First-principles data

[r2SCAN+rVV10] cubic Gd3InO6 (Ia-3): net magnetization = 0.00 μB per atom
[r2SCAN+rVV10] Mg3TiO2(BO3)2 (Pmc21), (100) surface (remark: a learned potential puts a cut that couldn't be used 0.20 J/m² lower): semilocal EA = 3.04 eV, ionization potential (semilocal DFT) = 5.84 eV
[r²SCAN] W2Mo3C (P4132), no spin: volume = 14.1 Å^3/atom
[r2SCAN+rVV10] tetragonal Ag2BeS4Sn (I-42m): E_f = -0.51 eV/atom
[r²SCAN] monoclinic Cu2Na2S4Th (C2/m): net magnetization = 0.00 μB per atom
[r2SCAN+U] orthorhombic AlO5Ti2 (Cmcm) (remark: the magnetic order is undecided): net magnetization = 0.12 μB per atom
[r²SCAN] (010)-oriented orthorhombic Mo5Ta6Ti surface (Cmmm): H adsorption energy (r2SCAN) = -1.116 eV
[r2SCAN+rVV10] Chevrel-phase Mo3Se4, neutral vacant Mo site, under molybdenum-rich conditions: ΔE_f = 2.29 eV
[r²SCAN] Cd4ZnS5 (R3m): bulk modulus B = 63 GPa
[HSE06] SnV4O12 (P2/c): E_f = -2.21 eV/atom
[the study of a defect (r2SCAN+rVV10, against HSE06's band edges)] monoclinic MgTe3Zn2 (Cc), Cl at an interstitial site: ΔE_f of the defect at midgap under optimal growth conditions for its formation = 1.84 eV, interstitial formation energy at mid-gap (elemental reference) = -0.52 eV
[r²SCAN] monoclinic C3N2Ti8 (C2/m): bulk modulus B = 181 GPa